{"compound": "an extra K atom in amorphous Al3O3N", "system": "charge +1, Fermi level at mid-gap, mean over cells' lowest sites", "method": "r2SCAN+rVV10 on r2SCAN geometries", "remark": "not checked against measurements; a learned potential made the glass; the glass settled further in some cells", "dissolution energy relative to bulk K [eV]": -0.39}
{"compound": "amorphous In-Ga oxide (In:Ga = 1:2)", "system": "O atom (bonded to 2 In and 1 Ga; 3.92 Å from the defect) at interstitial H (charge +1; as a hydroxyl; nearest metals Ga at 2.3 Å, Ga at 2.4 Å, In at 2.5 Å, Ga at 3.0 Å and In at 3.0 Å)", "method": "r2SCAN meta-GGA", "remark": "such values missed their lab check; a learned potential made the glass; the sign means little, as η is near 1", "¹⁷O quadrupolar coupling constant C_Q [MHz]": 4.14, "quadrupolar asymmetry": 0.94}
{"compound": "the reaction Co(tmeda)Cl2* → Co(CH3N(CH2)CH2CH2N(CH3)CH3)Cl2* + H* on Si-terminated CoSi2(111) precovered with 16.1 Si per nm²", "system": "1.49 nm² cell, tmeda: tetramethylethylenediamine", "method": "optB88-vdW//rev-vdW-DF2", "remark": "the same calculation in rev-vdW-DF2 missed its lab check on clean surfaces' barriers; the clean surface was searched harder than the layer; only an estimate, as no saddle converged; a reactant or product has no intact minimum; it binds differently on the clean surface", "change in apparent activation energy relative to the clean surface, both measured from the gas phase [eV]": 0.86}
{"compound": "the reaction HCOOH* → COOH* + H* on Mo(321) precovered with 1.2 C6H6 per nm²", "system": "1.67 nm² cell", "method": "harmonic transition-state theory on rev-vdW-DF2", "remark": "this method missed its lab check on clean surfaces' barriers; any barrier to entering the layer is left out", "log10 of the reactive sticking coefficient at 300 °C, neglecting site blocking by the layer": 0.0}
{"compound": "amorphous Ga2O3 (a-Ga2O3)", "system": "Ga atom (bonded to 4 O at 1.83 to 1.88 Å) (the higher in coupling of 2 such), defect-free, quenched sample 6", "method": "HSE06 on r2SCAN geometries", "remark": "such values missed their lab check; a learned potential made the glass", "nuclear quadrupole coupling constant C_Q of ⁷¹Ga [MHz]": 10.7}
{"compound": "bixbyite In2O3", "space_group": "Ia-3", "system": "Li on In's site, C2-symmetric In site, charge +1, 1 unpaired electron, no free-carrier scattering, 1e20 defects/cm³", "method": "HSE06 (partly with r2SCAN force constants) + T-matrix and Boltzmann transport", "remark": "the same calculation in r2SCAN missed its lab check on dopants that give free carriers; the defect's scattering is probably a little low; leaves out scattering by the defect's spin or reorientation; rough, as an atom is too loosely held to be harmonic", "mean phonon relaxation rate due to defect scattering at 0.5 THz [ns⁻¹]": 0.12, "mean phonon relaxation rate due to defect scattering at 1 THz [ns⁻¹]": 2.0, "mean phonon relaxation rate due to defect scattering at 1.5 THz [ns⁻¹]": 11, "mean phonon relaxation rate due to defect scattering at 2 THz [ns⁻¹]": 36, "mean phonon relaxation rate due to defect scattering at 3 THz [ns⁻¹]": 110, "mean phonon relaxation rate due to defect scattering at 4 THz [ns⁻¹]": 130}
{"compound": "non-crystalline In-Zn oxide of metal composition In:Zn = 5:1", "system": "O atom (bonded to 4 In at 2.10 to 2.22 Å), defect-free, quenched sample 4", "method": "r2SCAN meta-GGA", "remark": "such values missed their lab check; a learned potential made the glass; the sign means little, as η is near 1", "¹⁷O quadrupolar coupling constant C_Q [MHz]": 1.69, "quadrupolar asymmetry": 0.96}
{"compound": "aminated (001)-oriented monoclinic HfO2 with surface densities of 3.8 nm⁻² for bridging NH2 and 3.8 nm⁻² for bridging OH", "system": "O atom (in OH; bonded to H, and to 2 Hf of the surface) of reacted H2O (split into OH (on Hf) and H (on N)), coverage 0.95 per nm²", "method": "PBEsol ΔSCF on r2SCAN+rVV10 geometries", "remark": "not checked against measurements; the surface is metastable, as it has a lower form; other products may be lower", "oxygen 1s core-electron binding energy shift (ΔCEBE) from O bonded to 2 H in gaseous H2O [eV]": -3.99}
{"compound": "CH3OH* dissociation to CH3* + OH* on Ru(0001) with 1.9 chd/nm² preadsorbed", "system": "1.59 nm² cell, chd: 1,3-cyclohexadiene", "method": "RPBE//rev-vdW-DF2", "remark": "a structure isn't fully relaxed; the clean surface's cell may differ in width", "change in apparent activation energy relative to the clean surface, both measured from the gas phase [eV]": -0.11}
{"compound": "amorphous In-Ga oxide (In:Ga = 1:5)", "system": "O atom (neighbours Ga at 1.88 Å (which has 4 O), Ga at 1.90 Å (5 O), Ga at 1.91 Å (5 O)), defect-free, quenched sample 8, 1 eV broadening, energy scale calibrated to ZnO's measured peak", "method": "LAK with a full core hole on r2SCAN geometries", "remark": "such values missed their lab check; a learned potential made the glass", "rising-edge energy at 0.25 Mb in the O K-edge absorption spectrum [eV]": 533.07, "E_centroid (O K-edge XAS, 528–548 eV) [eV]": 538.36, "E_peak (O K-edge XAS, peak 1 of 3) [eV]": 535.5, "O K-edge NEXAFS peak energy (2nd peak out of 3) [eV]": 538.9, "oxygen K-edge NEXAFS peak position (3rd peak out of 3) [eV]": 541.2}
{"compound": "m-zirconium oxide", "system": "Zr-site Fe (FeZr), net spin 4 μB at charge 0 and 5 μB at charge -1", "method": "HISS", "remark": "the spin is unsure", "generalized coordinate change ΔQ, charge states 0/-1 [amu^½ Å]": 2.34, "maximum displacement of any atom between the q = 0 and q = -1 geometries [Å]": 0.23}
{"compound": "elementary step *Al(CH3CH(CH2)CH3)(CH2CHCH2) → *Al(CH3CH(CH2)CH3) + *CH2CHCH2 on NiAl(100) (Al termination)", "method": "r2SCAN+rVV10//rev-vdW-DF2", "remark": "the same calculation in rev-vdW-DF2 missed its lab check", "reaction barrier measured from the adsorbed reactant [eV]": 0.64}